Relaxed structures from a DFT study of Al on Nb's site at the 1/2⟨111⟩ edge dislocation in Nb (Im-3m)

They can include metastable forms and reference structures, such as a clean host or a free molecule. Learned potentials proposed many of the starting structures, and made any amorphous part.

The defect in the dipole's cell (AlNb413), relaxed in PBEsol with the first 230 atoms held:
414
Lattice="32.6508 0 0 0.5205 27.8185 -2.6723 0 0 8.0168" pbc="T T T"
Nb 3.41 17.716 -1.375
Nb 6.192 17.789 -1.361
Nb 11.879 22.409 -1.353
Nb 11.954 26.943 -1.353
Nb 9.033 27.004 -1.351
Nb 8.995 17.804 -1.336
Nb 11.789 17.762 -1.32
Nb 6.155 22.422 -1.344
Nb 9.017 22.437 -1.348
Nb 3.171 26.859 -1.346
Nb 6.121 26.969 -1.348
Nb 3.302 5.685 -0.053
Nb 6.39 5.885 -0.086
Nb 15.481 1.141 0.003
Nb 3.584 1.307 -0.032
Nb 12.477 1.31 0.004
Nb 6.557 1.438 -0.029
Nb 9.505 1.443 -0.002
Nb 21.5 5.403 -0.008
Nb 27.224 5.407 -0.016
Nb 18.624 5.462 0.002
Nb 30.104 5.469 -0.021
Nb 0.351 5.561 -0.037
Nb 15.724 5.557 0.021
Nb 12.765 5.692 0.037
Nb 21.573 10.046 -0.038
Nb 24.371 10.016 -0.019
Nb 27.172 10.042 0.006
Nb 18.805 10.137 -0.041
Nb 29.946 10.129 0.016
Nb 16.091 10.279 -0.03
Nb 32.67 10.267 0.012
Nb 2.693 10.448 0
Nb 13.425 10.468 -0.014
Nb 5.356 10.669 -0.003
Nb 10.761 10.688 -0.009
Nb 8.059 10.792 -0.005
Nb 2.559 15.285 -0.034
Nb 13.566 15.306 0.016
Nb 5.293 15.411 -0.029
Nb 10.831 15.423 0.014
Nb 8.061 15.461 -0.008
Nb 5.227 20.105 -0.019
Nb 8.063 20.132 -0.009
Nb 10.899 20.116 -0.001
Nb 13.72 20.061 -0.001
Nb 13.863 24.626 -0.031
Nb 5.172 24.683 -0.001
Nb 8.065 24.728 -0.011
Nb 10.952 24.707 -0.021
Nb 9.659 5.895 0.06
Nb 4.67 8.166 1.25
Nb 7.227 8.385 1.241
Nb 17.57 3.249 1.349
Nb 32.135 3.3 1.299
Nb 2.482 3.455 1.286
Nb 5.515 3.633 1.29
Nb 8.533 3.694 1.328
Nb 20.587 7.726 1.312
Nb 23.418 7.691 1.316
Nb 26.255 7.699 1.328
Nb 29.085 7.746 1.334
Nb 17.778 7.8 1.318
Nb 31.895 7.833 1.331
Nb 15.009 7.916 1.344
Nb 2.006 7.959 1.305
Nb 17.977 12.588 1.302
Nb 31.684 12.628 1.341
Nb 1.711 12.812 1.332
Nb 15.299 12.77 1.318
Nb 4.395 12.996 1.317
Nb 12.624 12.958 1.338
Nb 7.131 13.103 1.322
Nb 9.905 13.091 1.343
Nb 4.333 17.747 1.3
Nb 7.125 17.8 1.319
Nb 9.928 17.796 1.343
Nb 4.239 22.39 1.33
Nb 7.11 22.431 1.327
Nb 9.97 22.432 1.323
Nb 12.837 22.391 1.317
Nb 4.16 26.903 1.324
Nb 12.938 26.906 1.319
Nb 7.095 26.991 1.324
Nb 10.002 26.994 1.32
Nb 14.587 3.4 1.363
Nb 11.556 3.588 1.361
Nb 12.324 8.103 1.392
Nb 9.76 8.363 1.449
Nb 12.713 17.734 1.354
Nb 1.583 1.199 2.643
Nb 4.579 1.356 2.639
Nb 7.54 1.46 2.65
Nb 31.067 5.497 2.647
Nb 1.327 5.598 2.631
Nb 4.307 5.744 2.611
Nb 7.445 5.911 2.619
Nb 22.504 10.029 2.639
Nb 19.723 10.1 2.63
Nb 16.988 10.227 2.637
Nb 3.465 15.334 2.638
Nb 6.213 15.436 2.649
Nb 11.918 24.685 2.648
Nb 13.477 1.254 2.675
Nb 10.491 1.409 2.674
Nb 19.585 5.438 2.669
Nb 22.454 5.392 2.662
Nb 28.182 5.424 2.655
Nb 16.697 5.521 2.687
Nb 13.761 5.641 2.702
Nb 10.708 5.841 2.738
Nb 25.306 10.019 2.662
Nb 28.101 10.064 2.683
Nb 30.86 10.171 2.688
Nb 0.913 10.322 2.68
Nb 14.311 10.4 2.653
Nb 3.578 10.52 2.668
Nb 11.655 10.622 2.663
Nb 6.257 10.727 2.669
Nb 8.96 10.781 2.669
Nb 14.467 15.253 2.684
Nb 11.748 15.392 2.689
Nb 8.987 15.458 2.673
Nb 6.172 20.118 2.656
Nb 9.008 20.131 2.667
Nb 11.842 20.102 2.672
Nb 6.139 24.705 2.668
Nb 9.026 24.729 2.659
Nb 5.519 8.267 3.889
Nb 0.478 3.348 3.967
Nb 15.587 3.345 4.031
Nb 3.492 3.516 3.958
Nb 12.568 3.525 4.036
Nb 6.523 3.672 3.973
Nb 9.539 3.677 4.014
Nb 21.529 7.71 3.985
Nb 24.364 7.689 3.992
Nb 27.2 7.711 4.003
Nb 18.711 7.77 3.987
Nb 30.025 7.771 4.008
Nb 0.172 7.871 3.996
Nb 15.926 7.873 4.006
Nb 2.905 8.016 3.965
Nb 13.208 8.029 4.043
Nb 8.07 8.384 3.988
Nb 16.19 12.708 3.986
Nb 32.579 12.689 4.011
Nb 2.602 12.876 4
Nb 13.518 12.897 4.004
Nb 5.299 13.046 3.986
Nb 8.057 13.111 4.001
Nb 10.819 13.059 4.019
Nb 13.632 17.699 4.026
Nb 5.261 17.772 3.977
Nb 8.06 17.805 4
Nb 10.86 17.782 4.021
Nb 5.198 22.408 4.001
Nb 8.063 22.436 3.999
Nb 10.923 22.423 3.994
Nb 5.144 26.94 3.997
Nb 13.928 26.86 3.991
Nb 8.065 27.003 3.995
Nb 10.976 26.972 3.992
Nb 10.613 8.295 4.126
Nb 14.479 1.197 5.348
Nb 2.585 1.254 5.315
Nb 5.571 1.402 5.312
Nb 11.483 1.362 5.349
Nb 8.523 1.462 5.334
Nb 20.543 5.418 5.339
Nb 26.268 5.395 5.329
Nb 29.142 5.445 5.326
Nb 32.032 5.528 5.313
Nb 2.31 5.639 5.299
Nb 5.342 5.82 5.266
Nb 23.437 10.02 5.318
Nb 26.24 10.027 5.343
Nb 20.645 10.069 5.304
Nb 17.893 10.18 5.306
Nb 15.199 10.337 5.321
Nb 1.804 10.383 5.349
Nb 12.541 10.544 5.335
Nb 4.464 10.599 5.34
Nb 9.86 10.743 5.339
Nb 7.158 10.771 5.339
Nb 1.658 15.23 5.313
Nb 4.376 15.377 5.312
Nb 7.136 15.454 5.328
Nb 4.285 20.088 5.324
Nb 7.117 20.128 5.332
Nb 9.954 20.126 5.343
Nb 12.782 20.083 5.344
Nb 4.203 24.656 5.346
Nb 7.102 24.72 5.337
Nb 9.988 24.722 5.328
Nb 12.888 24.658 5.317
Nb 17.661 5.49 5.352
Nb 14.746 5.596 5.37
Nb 11.752 5.76 5.393
Nb 8.58 5.912 5.356
Nb 29.026 10.093 5.359
Nb 31.768 10.217 5.36
Nb 15.363 15.196 5.351
Nb 9.91 15.445 5.353
Nb 12.66 15.353 5.362
Nb 1.477 3.4 6.634
Nb 4.504 3.579 6.631
Nb 3.794 8.084 6.621
Nb 6.368 8.347 6.551
Nb 16.581 3.294 6.699
Nb 13.58 3.459 6.709
Nb 10.547 3.64 6.699
Nb 7.53 3.692 6.659
Nb 19.647 7.746 6.658
Nb 22.473 7.699 6.658
Nb 25.31 7.691 6.669
Nb 28.143 7.726 6.677
Nb 16.848 7.834 6.669
Nb 30.961 7.8 6.679
Nb 1.093 7.912 6.66
Nb 14.101 7.968 6.701
Nb 8.903 8.386 6.742
Nb 17.082 12.647 6.652
Nb 0.82 12.751 6.68
Nb 14.409 12.833 6.669
Nb 3.497 12.938 6.667
Nb 11.725 13.014 6.689
Nb 6.211 13.083 6.66
Nb 8.982 13.107 6.681
Nb 11.458 8.194 6.768
Nb 22.589 17.093 -1.357
Nb 19.91 17.304 -1.356
Nb 30.643 17.413 -1.356
Nb 0.673 17.588 -1.372
Nb 23.752 21.906 -1.44
Nb 20.648 22.08 -1.409
Nb 17.674 22.239 -1.385
Nb 14.761 22.342 -1.365
Nb 26.855 26.43 -1.359
Nb 20.923 26.477 -1.361
Nb 17.928 26.641 -1.362
Nb 14.925 26.808 -1.356
Nb 25.283 17.055 -1.346
Nb 27.979 17.185 -1.349
Nb 17.25 17.505 -1.337
Nb 14.549 17.659 -1.321
Nb 30.081 22.165 -1.301
Nb 33.033 22.282 -1.326
Nb 3.277 22.369 -1.34
Nb 23.893 26.366 -1.347
Nb 29.82 26.543 -1.335
Nb 32.822 26.705 -1.338
Nb 27.016 21.964 -1.235
Nb 21.853 19.539 -0.152
Nb 19.244 19.815 -0.056
Nb 24.355 0.832 -0.013
Nb 21.443 0.859 -0.005
Nb 27.27 0.869 -0.02
Nb 18.482 0.979 -0.003
Nb 30.232 0.988 -0.021
Nb 0.581 1.144 -0.028
Nb 24.36 5.386 -0.013
Nb 24.379 14.722 -0.017
Nb 21.626 14.777 -0.033
Nb 27.136 14.763 -0.001
Nb 18.93 14.947 -0.017
Nb 29.842 14.919 -0.009
Nb 16.256 15.135 0
Nb 32.519 15.11 -0.023
Nb 24.393 19.521 -0.035
Nb 29.536 19.774 0.037
Nb 32.261 19.937 -0.004
Nb 2.404 20.041 -0.023
Nb 16.514 19.962 -0.018
Nb 22.895 24.143 -0.023
Nb 25.885 24.203 -0.028
Nb 19.852 24.311 -0.049
Nb 28.891 24.275 0.02
Nb 31.918 24.45 0.02
Nb 16.825 24.494 -0.046
Nb 2.245 24.589 0.007
Nb 26.952 19.501 0.138
Nb 21.669 21.991 1.244
Nb 20.498 3.145 1.34
Nb 23.394 3.1 1.328
Nb 26.285 3.115 1.316
Nb 29.191 3.184 1.307
Nb 20.691 12.444 1.296
Nb 23.449 12.371 1.31
Nb 26.22 12.382 1.333
Nb 28.973 12.47 1.346
Nb 23.489 17.081 1.311
Nb 26.182 17.101 1.327
Nb 20.796 17.222 1.32
Nb 28.872 17.258 1.321
Nb 18.137 17.444 1.33
Nb 31.537 17.475 1.311
Nb 1.58 17.634 1.297
Nb 15.456 17.612 1.349
Al 24.899 21.975 1.314
Nb 18.645 22.193 1.28
Nb 1.352 22.315 1.341
Nb 15.721 22.311 1.3
Nb 21.925 26.422 1.312
Nb 24.874 26.369 1.325
Nb 27.824 26.439 1.334
Nb 18.933 26.584 1.308
Nb 30.816 26.595 1.338
Nb 1.172 26.758 1.331
Nb 15.925 26.755 1.314
Nb 28.081 22.02 1.391
Nb 31.086 22.204 1.36
Nb 22.708 19.458 2.509
Nb 22.536 14.745 2.642
Nb 19.822 14.884 2.648
Nb 0.762 15.17 2.644
Nb 20.142 19.747 2.597
Nb 17.435 19.921 2.643
Nb 20.856 24.256 2.622
Nb 17.824 24.439 2.622
Nb 14.844 24.587 2.637
Nb 22.414 0.839 2.667
Nb 25.328 0.836 2.656
Nb 19.474 0.927 2.669
Nb 28.259 0.907 2.655
Nb 31.23 1.039 2.651
Nb 16.485 1.083 2.673
Nb 25.315 5.39 2.658
Nb 25.297 14.724 2.661
Nb 28.044 14.804 2.672
Nb 30.736 14.982 2.657
Nb 17.147 15.074 2.667
Nb 25.259 19.525 2.703
Nb 30.438 19.84 2.693
Nb 0.535 19.975 2.66
Nb 14.654 20.032 2.669
Nb 3.343 20.069 2.65
Nb 23.86 24.186 2.671
Nb 26.85 24.154 2.668
Nb 29.892 24.328 2.692
Nb 32.916 24.501 2.687
Nb 3.227 24.626 2.676
Nb 27.812 19.571 2.785
Nb 22.727 21.94 3.88
Nb 19.65 22.152 3.941
Nb 21.466 3.124 4.007
Nb 24.357 3.097 3.995
Nb 27.25 3.131 3.985
Nb 18.552 3.207 4.016
Nb 30.166 3.216 3.979
Nb 21.606 12.408 3.97
Nb 24.372 12.363 3.991
Nb 27.142 12.401 4.012
Nb 18.876 12.534 3.97
Nb 29.883 12.515 4.019
Nb 24.389 17.045 3.987
Nb 27.08 17.12 3.995
Nb 21.69 17.154 3.99
Nb 29.759 17.337 3.997
Nb 19.027 17.38 3.997
Nb 32.428 17.534 3.979
Nb 16.357 17.563 4.015
Nb 2.49 17.679 3.969
Nb 29.086 22.101 4.047
Nb 32.053 22.248 4.025
Nb 2.313 22.344 4.008
Nb 16.693 22.277 3.965
Nb 13.797 22.368 3.985
Nb 22.893 26.42 4.005
Nb 25.852 26.371 3.994
Nb 19.929 26.531 3.982
Nb 28.824 26.491 4.007
Nb 31.821 26.649 4.009
Nb 16.927 26.698 3.983
Nb 2.172 26.809 4
Nb 25.999 21.91 4.089
Nb 23.573 19.437 5.219
Nb 21.013 19.67 5.233
Nb 23.384 0.831 5.335
Nb 26.298 0.846 5.325
Nb 20.454 0.897 5.337
Nb 29.24 0.939 5.325
Nb 17.482 1.03 5.342
Nb 32.229 1.088 5.32
Nb 23.407 5.388 5.333
Nb 23.453 14.722 5.322
Nb 26.22 14.735 5.337
Nb 20.719 14.825 5.313
Nb 28.948 14.854 5.342
Nb 18.038 15.013 5.334
Nb 31.627 15.048 5.325
Nb 18.347 19.873 5.3
Nb 1.468 20.013 5.325
Nb 15.587 20.001 5.335
Nb 24.87 24.125 5.331
Nb 21.873 24.194 5.301
Nb 18.83 24.383 5.293
Nb 15.831 24.542 5.305
Nb 28.654 19.705 5.415
Nb 31.342 19.894 5.354
Nb 27.872 24.209 5.359
Nb 30.914 24.396 5.366
Nb 1.26 24.547 5.355
Nb 26.091 19.45 5.455
Nb 31.148 3.255 6.646
Nb 22.527 12.385 6.647
Nb 19.78 12.484 6.64
Nb 22.43 3.108 6.675
Nb 25.32 3.102 6.662
Nb 19.527 3.176 6.688
Nb 28.219 3.153 6.653
Nb 25.299 12.366 6.67
Nb 28.06 12.431 6.689
Nb 30.786 12.57 6.689

The defect in the dipole's cell (AlNb413), relaxed in PBEsol with the first 230 atoms held:
414
Lattice="32.6508 0 0 0.5205 27.8185 -2.6723 0 0 8.0168" pbc="T T T"
Nb 25.284 17.039 -1.354
Nb 22.582 17.095 -1.353
Nb 23.793 21.912 -1.389
Nb 20.648 22.086 -1.402
Nb 17.668 22.239 -1.383
Nb 23.89 26.363 -1.35
Nb 20.927 26.477 -1.362
Nb 17.927 26.644 -1.361
Nb 14.924 26.809 -1.356
Nb 19.906 17.304 -1.349
Nb 17.246 17.505 -1.334
Nb 26.84 26.405 -1.327
Nb 3.302 5.685 -0.053
Nb 6.39 5.885 -0.086
Nb 21.847 19.557 -0.133
Nb 19.237 19.814 -0.052
Nb 19.835 24.319 -0.05
Nb 24.354 0.816 -0.009
Nb 21.44 0.858 -0.006
Nb 27.271 0.87 -0.011
Nb 18.482 0.978 -0.004
Nb 15.481 1.141 0.003
Nb 12.477 1.31 0.004
Nb 21.5 5.403 -0.008
Nb 24.36 5.384 -0.013
Nb 27.224 5.407 -0.016
Nb 18.624 5.462 0.002
Nb 30.104 5.469 -0.021
Nb 0.351 5.561 -0.037
Nb 15.724 5.557 0.021
Nb 12.765 5.692 0.037
Nb 21.573 10.046 -0.038
Nb 24.371 10.016 -0.019
Nb 27.172 10.042 0.006
Nb 18.805 10.137 -0.041
Nb 29.946 10.129 0.016
Nb 16.091 10.279 -0.03
Nb 13.425 10.468 -0.014
Nb 24.377 14.71 -0.019
Nb 21.621 14.776 -0.034
Nb 27.14 14.761 -0.001
Nb 18.927 14.946 -0.017
Nb 16.256 15.135 0.001
Nb 24.396 19.438 -0.031
Nb 25.882 24.14 0.009
Nb 22.866 24.154 -0.032
Nb 16.822 24.494 -0.044
Nb 9.659 5.895 0.06
Nb 4.67 8.166 1.25
Nb 7.227 8.385 1.241
Nb 20.5 3.145 1.339
Nb 23.394 3.094 1.328
Nb 26.281 3.11 1.319
Nb 17.57 3.249 1.349
Nb 29.187 3.184 1.31
Nb 32.135 3.3 1.299
Nb 2.482 3.455 1.286
Nb 5.515 3.633 1.29
Nb 8.533 3.694 1.328
Nb 20.587 7.726 1.312
Nb 23.418 7.691 1.316
Nb 26.255 7.699 1.328
Nb 29.085 7.746 1.334
Nb 17.778 7.8 1.318
Nb 31.895 7.833 1.331
Nb 15.009 7.916 1.344
Nb 2.006 7.959 1.305
Nb 20.691 12.442 1.295
Nb 23.449 12.367 1.309
Nb 26.223 12.377 1.333
Nb 28.975 12.471 1.346
Nb 17.977 12.588 1.302
Nb 15.299 12.77 1.318
Nb 23.482 17.05 1.316
Nb 26.185 17.077 1.317
Nb 20.791 17.225 1.321
Nb 18.135 17.444 1.333
Nb 24.929 21.908 1.348
Nb 21.684 22.006 1.252
Nb 18.651 22.197 1.285
Nb 21.92 26.427 1.311
Nb 24.873 26.358 1.333
Nb 27.831 26.449 1.347
Nb 18.929 26.586 1.311
Nb 15.924 26.755 1.314
Nb 14.587 3.4 1.363
Nb 11.556 3.588 1.361
Nb 12.324 8.103 1.392
Nb 9.76 8.363 1.449
Nb 22.695 19.476 2.53
Nb 31.067 5.497 2.647
Nb 1.327 5.598 2.631
Nb 4.307 5.744 2.611
Nb 7.445 5.911 2.619
Nb 22.504 10.029 2.639
Nb 19.723 10.1 2.63
Nb 16.988 10.227 2.637
Nb 22.532 14.739 2.639
Nb 19.82 14.884 2.649
Nb 20.125 19.745 2.602
Nb 17.428 19.921 2.644
Nb 20.848 24.253 2.623
Nb 17.82 24.44 2.623
Nb 22.415 0.834 2.666
Nb 25.322 0.824 2.663
Nb 19.474 0.93 2.667
Nb 28.252 0.904 2.662
Nb 16.484 1.085 2.673
Nb 13.477 1.254 2.675
Nb 19.585 5.438 2.669
Nb 22.454 5.392 2.662
Nb 25.314 5.388 2.658
Nb 28.182 5.424 2.655
Nb 16.697 5.521 2.687
Nb 13.761 5.641 2.702
Nb 10.708 5.841 2.738
Nb 25.306 10.019 2.662
Nb 28.101 10.064 2.683
Nb 30.86 10.171 2.688
Nb 14.311 10.4 2.653
Nb 11.655 10.622 2.663
Nb 25.303 14.714 2.66
Nb 17.146 15.073 2.667
Nb 25.23 19.433 2.723
Nb 23.873 24.131 2.653
Nb 26.89 24.174 2.693
Nb 5.519 8.267 3.889
Nb 22.733 21.94 3.919
Nb 21.468 3.121 4.008
Nb 24.356 3.092 3.997
Nb 27.246 3.13 3.988
Nb 18.552 3.208 4.018
Nb 30.165 3.218 3.98
Nb 0.478 3.348 3.967
Nb 15.587 3.345 4.031
Nb 12.568 3.525 4.036
Nb 6.523 3.672 3.973
Nb 9.539 3.677 4.014
Nb 21.529 7.71 3.985
Nb 24.364 7.689 3.992
Nb 27.2 7.711 4.003
Nb 18.711 7.77 3.987
Nb 30.025 7.771 4.008
Nb 0.172 7.871 3.996
Nb 15.926 7.873 4.006
Nb 2.905 8.016 3.965
Nb 13.208 8.029 4.043
Nb 8.07 8.384 3.988
Nb 21.606 12.408 3.969
Nb 24.373 12.36 3.989
Nb 27.144 12.4 4.012
Nb 18.876 12.534 3.97
Nb 16.19 12.708 3.986
Nb 24.383 17.029 3.989
Nb 21.682 17.154 3.994
Nb 19.022 17.378 4
Nb 16.354 17.561 4.016
Nb 19.643 22.148 3.95
Nb 16.693 22.278 3.967
Nb 22.907 26.388 3.986
Nb 25.856 26.374 4.014
Nb 19.931 26.53 3.982
Nb 16.925 26.699 3.984
Nb 10.613 8.295 4.126
Nb 26.003 21.923 4.066
Nb 23.555 19.439 5.239
Nb 20.999 19.66 5.246
Nb 23.385 0.819 5.338
Nb 26.294 0.843 5.334
Nb 20.46 0.89 5.339
Nb 29.24 0.946 5.333
Nb 17.484 1.03 5.343
Nb 14.479 1.197 5.348
Nb 20.543 5.418 5.339
Nb 23.407 5.386 5.333
Nb 26.268 5.395 5.329
Nb 29.142 5.445 5.326
Nb 32.032 5.528 5.313
Nb 2.31 5.639 5.299
Nb 5.342 5.82 5.266
Nb 23.437 10.02 5.318
Nb 26.24 10.027 5.343
Nb 20.645 10.069 5.304
Nb 17.893 10.18 5.306
Nb 15.199 10.337 5.321
Nb 12.541 10.544 5.335
Nb 23.452 14.719 5.317
Nb 26.226 14.729 5.34
Nb 20.717 14.826 5.315
Nb 18.036 15.011 5.334
Nb 18.34 19.873 5.304
Nb 24.876 24.126 5.34
Nb 21.859 24.197 5.301
Nb 18.825 24.383 5.294
Nb 15.83 24.543 5.306
Nb 17.661 5.49 5.352
Nb 14.746 5.596 5.37
Nb 11.752 5.76 5.393
Nb 8.58 5.912 5.356
Nb 29.026 10.093 5.359
Nb 31.768 10.217 5.36
Nb 26.088 19.455 5.444
Nb 31.147 3.257 6.648
Nb 1.477 3.4 6.634
Nb 3.794 8.084 6.621
Nb 6.368 8.347 6.551
Nb 22.526 12.383 6.646
Nb 19.78 12.485 6.64
Nb 22.432 3.104 6.676
Nb 25.318 3.097 6.667
Nb 19.529 3.174 6.687
Nb 28.215 3.155 6.657
Nb 16.581 3.294 6.699
Nb 13.58 3.459 6.709
Nb 10.547 3.64 6.699
Nb 7.53 3.692 6.659
Nb 19.647 7.746 6.658
Nb 22.473 7.699 6.658
Nb 25.31 7.691 6.669
Nb 28.143 7.726 6.677
Nb 16.848 7.834 6.669
Nb 30.961 7.8 6.679
Nb 1.093 7.912 6.66
Nb 14.101 7.968 6.701
Nb 8.903 8.386 6.742
Nb 25.299 12.364 6.67
Nb 28.062 12.431 6.688
Nb 17.082 12.647 6.652
Nb 14.409 12.833 6.669
Nb 11.458 8.194 6.768
Nb 27.981 17.198 -1.356
Nb 30.64 17.416 -1.368
Nb 0.685 17.593 -1.38
Nb 3.428 17.744 -1.363
Nb 6.202 17.773 -1.366
Nb 14.756 22.344 -1.363
Nb 6.157 22.441 -1.352
Nb 11.876 22.409 -1.351
Nb 11.953 26.943 -1.354
Nb 9.033 27.003 -1.352
Nb 14.546 17.658 -1.319
Nb 8.995 17.8 -1.334
Nb 11.79 17.76 -1.317
Nb 27.054 21.978 -1.277
Nb 30.108 22.168 -1.316
Nb 3.314 22.333 -1.328
Nb 33.061 22.267 -1.328
Nb 9.011 22.433 -1.343
Nb 29.826 26.547 -1.327
Nb 32.832 26.705 -1.332
Nb 3.171 26.858 -1.344
Nb 6.121 26.972 -1.35
Nb 30.233 0.992 -0.014
Nb 0.58 1.146 -0.024
Nb 3.584 1.308 -0.031
Nb 6.559 1.438 -0.031
Nb 9.506 1.444 -0.004
Nb 32.67 10.27 0.012
Nb 2.693 10.449 0.002
Nb 5.356 10.671 -0.002
Nb 10.759 10.691 -0.009
Nb 8.059 10.793 -0.006
Nb 29.843 14.925 -0.014
Nb 32.519 15.115 -0.026
Nb 2.564 15.3 -0.03
Nb 13.565 15.306 0.016
Nb 5.292 15.417 -0.028
Nb 10.829 15.427 0.014
Nb 8.053 15.476 -0.011
Nb 29.541 19.784 0.022
Nb 32.241 19.932 -0.015
Nb 2.384 20.037 -0.033
Nb 16.51 19.963 -0.016
Al 5.232 20.1 -0.017
Nb 8.085 20.13 -0.003
Nb 10.923 20.113 0.005
Nb 13.717 20.061 0.001
Nb 28.916 24.284 0.028
Nb 31.939 24.452 0.019
Nb 2.262 24.575 0.006
Nb 13.86 24.626 -0.031
Nb 5.173 24.683 -0.002
Nb 8.054 24.713 -0.012
Nb 10.945 24.703 -0.021
Nb 26.939 19.526 0.102
Nb 31.683 12.629 1.341
Nb 1.711 12.816 1.333
Nb 4.395 12.998 1.317
Nb 12.623 12.96 1.337
Nb 7.131 13.107 1.319
Nb 9.902 13.094 1.339
Nb 28.866 17.276 1.316
Nb 31.529 17.478 1.302
Nb 1.579 17.631 1.292
Nb 15.454 17.612 1.349
Nb 4.325 17.734 1.303
Nb 7.101 17.831 1.303
Nb 9.914 17.802 1.346
Nb 1.362 22.308 1.332
Nb 15.722 22.312 1.302
Nb 4.241 22.412 1.336
Nb 7.08 22.4 1.315
Nb 9.948 22.42 1.326
Nb 12.831 22.393 1.322
Nb 30.826 26.603 1.344
Nb 1.179 26.763 1.334
Nb 4.16 26.909 1.324
Nb 12.935 26.903 1.318
Nb 7.094 26.99 1.32
Nb 10 26.989 1.317
Nb 12.712 17.732 1.359
Nb 28.098 22.056 1.377
Nb 31.093 22.209 1.354
Nb 1.582 1.199 2.645
Nb 4.58 1.357 2.638
Nb 7.542 1.461 2.649
Nb 0.759 15.175 2.644
Nb 6.205 15.453 2.639
Nb 0.554 19.972 2.641
Nb 3.366 20.059 2.587
Nb 14.839 24.586 2.638
Nb 11.912 24.681 2.647
Nb 31.231 1.039 2.653
Nb 10.489 1.406 2.675
Nb 0.913 10.322 2.681
Nb 3.578 10.524 2.67
Nb 6.257 10.727 2.668
Nb 8.96 10.783 2.667
Nb 28.047 14.808 2.669
Nb 30.734 14.988 2.653
Nb 3.458 15.319 2.652
Nb 14.465 15.255 2.685
Nb 11.745 15.396 2.688
Nb 8.988 15.46 2.671
Nb 27.785 19.626 2.744
Nb 30.436 19.846 2.684
Nb 14.651 20.034 2.671
Nb 6.171 20.114 2.689
Nb 9.004 20.128 2.672
Nb 11.837 20.101 2.681
Nb 29.93 24.346 2.7
Nb 32.933 24.5 2.688
Nb 3.22 24.645 2.689
Nb 6.134 24.693 2.659
Nb 9.024 24.728 2.658
Nb 3.492 3.517 3.958
Nb 29.883 12.519 4.018
Nb 32.579 12.692 4.012
Nb 2.603 12.88 4.003
Nb 13.518 12.897 4.003
Nb 5.299 13.047 3.987
Nb 8.055 13.116 3.998
Nb 10.818 13.062 4.016
Nb 27.088 17.131 3.987
Nb 29.753 17.351 3.984
Nb 32.427 17.537 3.97
Nb 2.509 17.692 3.965
Nb 13.633 17.699 4.028
Nb 5.26 17.772 3.978
Nb 8.041 17.818 4.002
Nb 10.856 17.783 4.024
Nb 29.11 22.118 4.038
Nb 32.077 22.243 4.022
Nb 2.343 22.327 4.002
Nb 5.198 22.404 4
Nb 8.039 22.421 4.004
Nb 10.914 22.42 3.997
Nb 13.795 22.369 3.987
Nb 28.825 26.497 4.019
Nb 31.829 26.656 4.015
Nb 2.181 26.809 4.004
Nb 5.143 26.946 3.995
Nb 13.927 26.86 3.99
Nb 8.06 26.999 3.991
Nb 10.974 26.97 3.99
Nb 32.23 1.094 5.323
Nb 2.584 1.255 5.316
Nb 5.572 1.405 5.31
Nb 11.483 1.361 5.348
Nb 8.523 1.462 5.331
Nb 1.805 10.384 5.35
Nb 4.464 10.599 5.341
Nb 9.859 10.743 5.338
Nb 7.158 10.775 5.337
Nb 28.948 14.863 5.336
Nb 31.628 15.054 5.322
Nb 1.656 15.234 5.314
Nb 4.382 15.393 5.321
Nb 7.143 15.435 5.314
Nb 31.346 19.893 5.338
Nb 1.475 20.005 5.318
Nb 15.585 20.002 5.336
Nb 4.287 20.083 5.292
Nb 12.781 20.084 5.345
Nb 7.11 24.738 5.322
Nb 9.983 24.717 5.326
Nb 12.883 24.657 5.317
Nb 15.363 15.196 5.351
Nb 9.91 15.448 5.351
Nb 12.659 15.354 5.362
Nb 28.654 19.712 5.386
Nb 7.095 20.119 5.394
Nb 9.937 20.123 5.356
Nb 27.904 24.223 5.371
Nb 30.937 24.4 5.369
Nb 1.268 24.547 5.355
Nb 4.206 24.642 5.355
Nb 4.505 3.579 6.631
Nb 30.786 12.573 6.689
Nb 0.82 12.753 6.682
Nb 3.496 12.943 6.669
Nb 11.725 13.012 6.688
Nb 6.211 13.084 6.661
Nb 8.984 13.109 6.68
